We ran HSE06 on r2SCAN geometries on an O atom (neighbours Ga at 1.86 Å (which has 3 O), In at 2.18 Å (5 O), In at 2.19 Å (5 O); 3.08 Å from the defect) at an O vacancy (charge +1; the missing O was bonded to 1 In, 1 Ga and 1 Zn; nearest metals Ga at 1.7 Å, Zn at 2.1 Å, In at 2.4 Å, Zn at 3.0 Å and Ga at 3.5 Å) in amorphous InGaZnO4 (remark: a learned potential made the glass; this form is never the stable one in HSE06) and found that its s contribution to the local spin moment in the PAW sphere is 0.007 electrons and its p-projected spin density integrated over the atomic PAW sphere is 0.053 electrons.
We ran LAK on r2SCAN geometries on an H atom (neighbours Zn at 1.67 Å (which has 3 O), Zn at 1.90 Å (4 O); nearest O at 2.24 and 2.54 Å) at interstitial H (charge 0; as H on metal; nearest metals Zn at 1.7 Å, Zn at 1.9 Å, Ga at 3.1 Å, Zn at 3.4 Å and Ga at 3.6 Å) in a-Ga-Zn-O (cation ratio Ga:Zn = 1:1) (remark: a learned potential made the glass; the structure isn't a minimum in HSE06; this form is never the stable one in HSE06) and found that its s contribution to the local spin moment in the PAW sphere is 0.179 electrons.
We ran DFT (r2SCAN) on an O atom (neighbours Zn at 1.96 Å (which has 4 O), Zn at 1.97 Å (4 O), Zn at 2.00 Å (5 O), Zn at 2.03 Å (5 O); 2.54 Å from the defect) at interstitial H (charge 0; as H on metal; nearest metals Zn at 1.8 Å, Zn at 2.4 Å, Zn at 2.4 Å, Zn at 2.7 Å and Zn at 3.1 Å) in amorphous In-Ga-Zn-O (In:Ga:Zn = 1:1:2) (remark: a learned potential made the glass; this form is never the stable one in HSE06) and found that its s contribution to the local spin moment in the PAW sphere is 0.004 electrons and its p-projected spin density integrated over the atomic PAW sphere is 0.071 electrons.
When a Ga atom (neighbours O at 1.80, 1.81, 1.83 and 1.89 Å; nearest metal Zn at 3.00 Å; 4.66 Å from the defect) at an O vacancy holding one H (charge 0; as H on metal; the missing O was bonded to 3 Ga; nearest metals Ga at 1.6 Å, Ga at 2.1 Å, Ga at 2.1 Å, Zn at 3.4 Å and Ga at 3.5 Å) in a-Ga-Zn-O (cation ratio Ga:Zn = 2:1) is calculated with DFT (r2SCAN) (remark: a learned potential made the glass; this form is never the stable one in HSE06), the s contribution to the local spin moment in the PAW sphere is 0.003 electrons, the p-projected spin density integrated over the atomic PAW sphere is 0.005 electrons and the d contribution to the atomic spin moment inside the PAW sphere is 0.001 electrons.
We ran HSE06 on r2SCAN geometries on a Ga atom (neighbours O at 1.83, 1.83 and 1.87 Å; nearest metal Zn at 2.80 Å; 1.69 Å from the defect) with the most spin in its sphere at an O vacancy (charge +1; the missing O was bonded to 1 Ga and 3 Zn; nearest metals Ga at 1.7 Å, Zn at 1.8 Å, Zn at 2.8 Å, Zn at 2.8 Å and Zn at 3.1 Å) in a-Ga-Zn-O (cation ratio Ga:Zn = 1:5) (remark: a learned potential made the glass; this form is never the stable one in HSE06) and found that its s contribution to the local spin moment in the PAW sphere is 0.077 electrons, its p-projected spin density integrated over the atomic PAW sphere is 0.102 electrons and its d contribution to the atomic spin moment inside the PAW sphere is 0.015 electrons.
We ran HSE06 on r2SCAN geometries on an O atom (neighbours Ga at 1.86 Å (which has 5 O), Zn at 1.89 Å (3 O), Zn at 1.99 Å (4 O), Zn at 2.40 Å (4 O); 2.38 Å from the defect) at an O vacancy holding two H (charge +1; as two H on metals; the missing O was bonded to 2 Ga and 2 Zn; nearest metals Ga at 2.0 Å, Zn at 2.0 Å, Zn at 2.3 Å, Ga at 2.4 Å and Ga at 3.3 Å) in amorphous Ga-Zn oxide (Ga:Zn = 5:1) (remark: a learned potential made the glass; this form is never the stable one in HSE06) and found that its s contribution to the local spin moment in the PAW sphere is 0.005 electrons and its p-projected spin density integrated over the atomic PAW sphere is 0.171 electrons.
When an In atom (neighbours O at 2.07, 2.10, 2.11, 2.21 and 2.41 Å; nearest metal Zn at 3.01 Å; 2.28 Å from the defect) at an O vacancy (charge +1; the missing O was bonded to 4 In; nearest metals In at 1.9 Å, In at 2.2 Å, In at 2.3 Å, In at 2.4 Å and Ga at 3.4 Å) in amorphous In-Ga-Zn-O (In:Ga:Zn = 3:1:2) is calculated with LAK on r2SCAN geometries (remark: a learned potential made the glass; it may ionize in a larger cell), the s contribution to the local spin moment in the PAW sphere is 0.002 electrons, the p-projected spin density integrated over the atomic PAW sphere is 0.000 electrons and the d contribution to the atomic spin moment inside the PAW sphere is 0.004 electrons.
When an O atom (neighbours Ga at 1.89 Å (which has 3 O), Ga at 1.90 Å (5 O), Ga at 2.09 Å (5 O), Zn at 2.23 Å (5 O); 3.09 Å from the defect) at an O vacancy (charge +1; the missing O was bonded to 2 Ga and 1 Zn; nearest metals Ga at 1.7 Å, Zn at 2.0 Å, Ga at 2.6 Å, Zn at 3.4 Å and Ga at 3.5 Å) in amorphous In-Ga-Zn-O (In:Ga:Zn = 1:2:1) is calculated with DFT (r2SCAN) (remark: a learned potential made the glass; this form is never the stable one in HSE06), the s contribution to the local spin moment in the PAW sphere is 0.007 electrons and the p-projected spin density integrated over the atomic PAW sphere is 0.045 electrons.